Simulation summary

- CuGdKO3 (C2/m): HSE06, on the structure from r2SCAN+U high-frequency dielectric constant ε∞ 3.95
- Ac3Se2Sn (P-3m1): r2SCAN+rVV10, from the optical spectrum plasma frequency of the Drude term 2.92 eV
- Ca2InN4P (Pmn21): HSE calculated band gap 2.1 eV
- AgZnGaS3 (P21): r2SCAN+rVV10 dn_avg/dP 2.15 10⁻³ per GPa, largest stress-optical coefficient 26.51 per TPa, maximum M2 (longitudinal acoustic mode) 4.17 10⁻¹⁵ s³/kg, max. Brillouin FOM (n⁷p²/ρv) 232 10⁻⁹ m² s/kg
- Ba2ZnO3 (C2/c): Boltzmann equation in r2SCAN coherence fraction κC/(κP + κC) at 300 K from r2SCAN BTE calculations 20.53 %, ratio of largest to smallest principal lattice thermal conductivity at 300 K from the phonon Boltzmann equation at the r²SCAN level 1.22, lowest directional κL at 300 K (r2SCAN) 1.79 W/mK, r2SCAN BTE mode-averaged phonon linewidth normalized by frequency at 300 K 4.07 %, lattice thermal conductivity (κxx + κyy + κzz)/3 at 300 K (r2SCAN, BTE) 1.94 W/mK
- AlGaTe3 (Cc): HSE a-axis lattice thermal conductivity at 300 K (BTE, HSE06) 3.93 W/mK, b-axis lattice thermal conductivity at 300 K (HSE06, phonon BTE) 3.09 W/mK, component of the lattice thermal conductivity tensor along c at 300 K (DFT-HSE06, BTE) 4.70 W/mK, HSE06 BTE mean free path Λ50 at 50% thermal conductivity accumulation at 300 K 97.5 nm, Tr(κL)/3 of the isotope-pure crystal at 300 K from the phonon Boltzmann equation with HSE06 3.94 W/mK, Γ_4ph/Γ_total of heat-carrying modes (300 K, BTE, HSE06) 11.8 %
- CSiTi2 (10-10) surface (P63/mmc): r²SCAN workfunction 4.1 eV
- In6LiNa12 (R-3): r2SCAN+rVV10 width of the energy window where the principal components of Re ε differ in sign 0.00 eV, chroma C* 0.0, L* 83, CIE a* 0.00, yellowness (b*) 0.0, minimum plasma energy over polarizations 2.14 eV